## Ta2Mo16H3Te24 (space group P-1), (100) surface
DFT-r2SCAN results
surface energy: 0.31 J/m²

## (N$_{2}$O)(SO$_{2}$F$_{2}$)$_{3}$ (space group P1), (010) surface plane
r2SCAN+rVV10 results
surface energy: 0.11 J/m²

## WSi (space group P2$_{1}$3), (201) surface plane
DFT-r2SCAN results
surface energy: 2.57 J/m²

## CoTe$_{3}$ (space group Im$\bar{3}$), (301) surface plane
r2SCAN+rVV10 results
remark: perhaps lowered by a distortion
surface energy: 0.36 J/m²

## Zr$_{2}$BeAl$_{3}$ (space group R$\bar{3}$m), (02$\bar{2}$1) surface plane
DFT-r2SCAN results
surface energy: 1.90 J/m²

## Rb$_{2}$ZnCl$_{4}$ (space group Pnma), (210) surface plane
r2SCAN+rVV10 results
surface energy: 0.23 J/m²

## Co2Ga2GeAs (space group R3m), (0001) surface, no spin
DFT-r2SCAN results
surface energy: 0.73 J/m²

## HfTa$_{2}$N$_{4}$ (space group Cmcm), (131) surface plane
DFT-r2SCAN results
surface energy: 1.82 J/m²

## Be$_{4}$BCl$_{3}$F$_{8}$ (space group Amm2), (100) surface plane
DFT-r2SCAN results
surface energy: 0.02 J/m²

## pyrite-type PtO$_{2}$, (111) surface plane
DFT-r2SCAN results
surface energy: 1.65 J/m²

## MgTiV$_{4}$O$_{9}$ (space group P$\bar{3}$), (10$\bar{1}$3) surface plane
DFT-r2SCAN results
surface energy: 1.56 J/m²

## CaBeI$_{4}$ (space group P2$_{1}$/c), (011) surface plane
r2SCAN+rVV10 results
surface energy: 0.16 J/m²

## YFe$_{4}$P$_{2}$ (space group P4$_{2}$/mnm), (211) surface plane
DFT-r2SCAN results
surface energy: 1.61 J/m²

## TiZnGa2 (space group P4/mmm), (111) surface
DFT-r2SCAN results
surface energy: 1.23 J/m²

## Hf$_{4}$Ir$_{2}$Pd$_{2}$Sn$_{2}$SbAs (space group C2), (111) surface plane
DFT-r2SCAN results
remark: may be polar
surface energy: 1.77 J/m²

## LiAu$_{7}$ (space group I4/mmm), (112) surface plane
DFT-r2SCAN results
surface energy: 0.94 J/m²